Simulation summary

According to r²SCAN, Ag<sub>2</sub>In<sub>2</sub>SeTe<sub>3</sub> (C2) has a hole effective mass (harmonic mean over directions) of 0.155 m_e.
According to HSE, Ca<sub>2</sub>RhCuGa (Imm2) (1.5 GPa) has a lowest ω<sub>opt</sub>(Γ) (< 0 if imaginary) of 105.5 1/cm.
According to PET-OMat-S (machine-learned potential), AlB<sub>5</sub>P<sub>5</sub>As (Pm) (+2% axial strain in the [010] direction) has a lowest ω<sub>opt</sub>(Γ) (< 0 if imaginary) of 85.52 1/cm.
According to r²SCAN, HfZrCdAg (P4mm) has a ρ(300 K) of 18.2 μΩ cm.
According to LDA, HfPtAu2 (P4/mmm) has an E<sub>form</sub> of -0.43 eV atom⁻¹.
At the GGA-PBEsol level, Ta2W2Mo (I4mm) shows a DOS near E<sub>F</sub> (about ±0.2 eV) of 0.498 states/eV per atom.
According to rVV10, SnGeSeTe (P21/m) (remark: without LO-TO splitting) has a maximum zone-center phonon frequency (no LO-TO splitting) of 187 1/cm.
According to HSE, K<sub>2</sub>SiCl<sub>6</sub> (Fm-3m) has a calculated band gap of 4.63 eV.
In experiments on SrAl4O7 (C2/c), the optical gap is 5.11 eV (powder, doped with 15% Dy3+, combustion synthesis, UV absorption). At the DD-r2SCANH level, SrAl4O7 (C2/c) (-2% uniaxial strain along [010]) shows a calculated smallest direct gap of 7.871 eV.
At the r2SCAN+rVV10 level, AlSiS (R-3m) (remark: without LO-TO splitting) shows a maximum zone-center phonon frequency (no LO-TO splitting) of 526 1/cm.
At the r²SCAN level, Cu<sub>2</sub>SiSe<sub>3</sub> (Cc) shows a volume per atom of 20.7 Å3/atom.
At the MACE-MPA-0 (machine-learned potential) level, Mg6GeO8 (Fm-3m) shows an aggregate compressional wave velocity V<sub>P</sub> of 8.284 km/s, a shear sound speed (polycrystalline) of 5.020 km/s and an elastic Debye temperature θ<sub>D</sub> of 761.7 K.
According to r²SCAN, AlB<sub>2</sub>N<sub>3</sub> (Imm2) has a shear sound speed (polycrystalline) of 8.139 km/s and an elastic Debye temperature θ<sub>D</sub> of 1382 K.
At the GGA-PBEsol level, WNi2 (P6/mmm) shows an elastic modulus C<sub>13</sub> of 139.4 GPa, an elastic modulus C<sub>33</sub> of 583.1 GPa, an elastic modulus C<sub>44</sub> of 72.38 GPa, a Poisson's ratio ν<sub>H</sub> in the Hill approximation of 0.325, an aggregate compressional wave velocity V<sub>P</sub> of 5.544 km/s and a shear sound speed (polycrystalline) of 2.823 km/s.
At the PET-OMAD-S (machine-learned potential) level, L12 Pt3In (Pm-3m) (+2.25% uniaxial strain along [111]) shows an energy difference ΔE with respect to the unstrained lattice of 5.066 meV atom⁻¹ and a uniaxial normal stress (compression negative) of 4.509 GPa.
According to GGA-PBEsol, Rh2PdAl (P4/mmm) has an E<sub>form</sub> of -0.46 eV atom⁻¹.